First-principles data

CO2 (space group P6222) was studied in HSE06+D3(BJ)-ATM, where its theoretical E_g equals 8.58 eV.
ordered TiHg0.5Cd0.5 (space group Fm-3m, no. 225) was studied in GGA-PBEsol, where its theoretical E_g equals 0.00 eV.
Within r2SCAN+D3(BJ), ordered Hf0.75Ti0.25Se2 (space group C2/m, no. 12) (sheared by +4.5% between the [100] and [010] axes) is found to have a theoretical E_g of 0.29 eV.
Within HSE06@PBE, ordered Mg0.5Hg0.5Br2 (space group P-4m2, no. 115) (with the lattice vectors of MgHgCl4) is found to have a theoretical E_g of 2.94 eV.
Experimentally, SrRuO3 (phase not stated) has a band gap of 0 eV (metallic, no gap). Within HSE06+D3(BJ)-ATM, cubic SRO is found to have a theoretical E_g of 0.00 eV.
Within PBE0@PBE, palmierite-type Sr3P2O8 (-0.8% biaxial strain parallel to (0001)) is found to have a theoretical E_g of 8.65 eV.
MgSnO2 (space group Imma, no. 74) (uniaxial [010] strain of -3.6%) was studied in HSE06@PBE, where its theoretical E_g equals 2.09 eV.
Within PBE0@PBE, potassium yttrium tetrafluoride (space group R-3m, no. 166) (uniaxial [11-20] strain of -3.6%) is found to have a theoretical E_g of 10.27 eV.